First-principles data

- Fe2Co3Ni (C2/m): PBEsol polycrystalline longitudinal sound velocity 6.228 km s⁻¹, transverse sound velocity v_t of the polycrystalline aggregate 3.219 km s⁻¹, Debye temperature from elastic wave velocities 486.8 K
- ordered BaYAgSTe0.5Se1.5 (Cm): PBEsol polycrystalline longitudinal sound velocity 3.956 km s⁻¹, transverse sound velocity v_t of the polycrystalline aggregate 2.266 km s⁻¹, Debye temperature from elastic wave velocities 254.4 K
- ordered Ga0.5Al0.5P0.5Sb0.5 (P222_1): PBEsol polycrystalline longitudinal sound velocity 5.204 km s⁻¹, transverse sound velocity v_t of the polycrystalline aggregate 2.951 km s⁻¹, Debye temperature from elastic wave velocities 337.2 K
- ZrTaNb2 (Fm-3m): MACE-MPA-0 (machine-learned potential) polycrystalline longitudinal sound velocity 3.615 km s⁻¹, transverse sound velocity v_t of the polycrystalline aggregate 0.728 km s⁻¹, Debye temperature from elastic wave velocities 92.23 K
- Ca4Sn6AlZn (P1): r²SCAN polycrystalline longitudinal sound velocity 3.649 km s⁻¹, transverse sound velocity v_t of the polycrystalline aggregate 1.792 km s⁻¹, Debye temperature from elastic wave velocities 201.0 K
- Ge2Nb4GaSiSb4 (I-42m): PBEsol polycrystalline longitudinal sound velocity 5.782 km s⁻¹, transverse sound velocity v_t of the polycrystalline aggregate 3.512 km s⁻¹, Debye temperature from elastic wave velocities 437.2 K
- Ti7GaN2 (Fm-3m): SevenNet-0 (machine-learned potential) polycrystalline longitudinal sound velocity 6.234 km s⁻¹, transverse sound velocity v_t of the polycrystalline aggregate 3.263 km s⁻¹, Debye temperature from elastic wave velocities 447.8 K
- ordered AgAl0.5Ga0.5STe (P1): PBEsol polycrystalline longitudinal sound velocity 4.011 km s⁻¹, transverse sound velocity v_t of the polycrystalline aggregate 1.919 km s⁻¹, Debye temperature from elastic wave velocities 219.9 K
- LiYC (F-43m): PET-OMAD-S+D3(BJ) (machine-learned potential) polycrystalline longitudinal sound velocity 5.478 km s⁻¹, transverse sound velocity v_t of the polycrystalline aggregate 2.457 km s⁻¹, Debye temperature from elastic wave velocities 338.9 K
- ordered Hf1.5Ti0.5Zr2N (Fmmm): PBEsol polycrystalline longitudinal sound velocity 5.262 km s⁻¹, transverse sound velocity v_t of the polycrystalline aggregate 2.931 km s⁻¹, Debye temperature from elastic wave velocities 374.4 K
- CoIn4 (Pm-3m): PET-OMat-S (machine-learned potential) polycrystalline longitudinal sound velocity 3.423 km s⁻¹, transverse sound velocity v_t of the polycrystalline aggregate 1.758 km s⁻¹, Debye temperature from elastic wave velocities 200.2 K
- Au3Zn (Pm-3m): MACE-MPA-0 (machine-learned potential) polycrystalline longitudinal sound velocity 3.054 km s⁻¹, transverse sound velocity v_t of the polycrystalline aggregate 1.102 km s⁻¹, Debye temperature from elastic wave velocities 144.5 K
- RuCuAl6 (Fm-3m): PBEsol polycrystalline longitudinal sound velocity 5.928 km s⁻¹, transverse sound velocity v_t of the polycrystalline aggregate 2.475 km s⁻¹, Debye temperature from elastic wave velocities 343.6 K
- ordered BaPdSi1.5Ge1.5 (C2): PBEsol polycrystalline longitudinal sound velocity 4.790 km s⁻¹, transverse sound velocity v_t of the polycrystalline aggregate 2.697 km s⁻¹, Debye temperature from elastic wave velocities 328.4 K
- ordered Hf0.5Zr0.5GeO4 (I-4): LDA polycrystalline longitudinal sound velocity 7.141 km s⁻¹, transverse sound velocity v_t of the polycrystalline aggregate 3.638 km s⁻¹, Debye temperature from elastic wave velocities 561.9 K
- TaZr2CN2 (Imm2): PBEsol polycrystalline longitudinal sound velocity 7.313 km s⁻¹, transverse sound velocity v_t of the polycrystalline aggregate 4.254 km s⁻¹, Debye temperature from elastic wave velocities 621.4 K